First-principles data

| Compound | Space group | Functional | Result |
|---|---|---|---|
| BaTaP | P4/nmm | r2SCAN+rVV10 | real part of the relative permittivity at 633 nm 5.4; dielectric loss factor ε″ at 633 nm wavelength 7.5 |
| Mn1 Nb6 Ru1 | I4/mmm | r2SCAN | average partial charge on niobium by Bader partitioning 0.28 e; average partial charge on manganese by Bader partitioning -0.24 e; average partial charge on ruthenium by Bader partitioning -1.44 e |
| Al3 Co2 Mn1 | P4/mmm | r2SCAN | ⟨V_Bader⟩(Mn) 16.0 Å3; ⟨V_Bader⟩(Co) 18.4 Å3; ⟨V_Bader⟩(Al) 6.5 Å3 |
| CoIrSb2 | P-3m1 | r2SCAN | stiffness coefficient c11 183 GPa; stiffness coefficient c12 74.9 GPa; stiffness coefficient c13 78.7 GPa; stiffness coefficient c33 263 GPa; stiffness coefficient c44 88.1 GPa; stiffness coefficient c14 12.1 GPa |